Computed values

r2SCAN meta-GGA predicts that a-Ta0.78Hf0.13Ti0.09O2.39 (remark: a learned potential made the glass) has a static dielectric constant of 17.6.

a learned potential gives a-Si0.59Ta0.3La0.11OxNy (N/(N+O) = 0.19) a volumetric mass density of 4.503 g/cm3, an atomic number density of 68.08 atoms/nm³ and an average cation coordination number of 4.686.

r²SCAN with HSE06's shift predicts that amorphous Sb47Ge15Te38 (remark: a learned potential made the glass) has a RI at 1550 nm of 5.584.

r²SCAN+rVV10 predicts that amorphous Si36Al32Ti25P7 oxide (remark: a learned potential made the glass) has a volumetric mass density of 2.849 g/cm3, a modulus of elasticity of 86.2 GPa, an average cation coordination number of 4.38, an average bond distance of 1.745 angstrom and a per-atom formation energy of -3.05 eV per atom.

r²SCAN+rVV10 gives amorphous Zr61Al27Si12 oxide (remark: a learned potential made the glass) a volumetric mass density of 4.526 g/cm3, a modulus of elasticity of 126 GPa, an average cation coordination number of 5.67, an average bond distance of 2.016 angstrom and a per-atom formation energy of -3.46 eV per atom.

r²SCAN+rVV10 predicts that amorphous Hf50Al39Si11 oxide (remark: a learned potential made the glass) has a volumetric mass density of 6.547 g/cm3, a modulus of elasticity of 125 GPa, an average cation coordination number of 5.39, an average bond distance of 1.970 angstrom and a per-atom formation energy of -3.44 eV per atom.

r²SCAN+rVV10 predicts that amorphous Hf75Si25 oxynitride with 16% N (remark: a learned potential made the glass) has a volumetric mass density of 7.896 g/cm3, a modulus of elasticity of 128 GPa, an average cation coordination number of 5.69, an average bond distance of 2.041 angstrom and a per-atom formation energy of -3.17 eV per atom.

r2SCAN meta-GGA predicts that B25Co16Fe59 amorphous alloy (remark: a learned potential made the glass) has a volumetric mass density of 7.433 g/cm3, an average coordination number of 12.1, an average bond distance of 2.430 angstrom and a per-atom formation energy of -0.00248 eV per atom.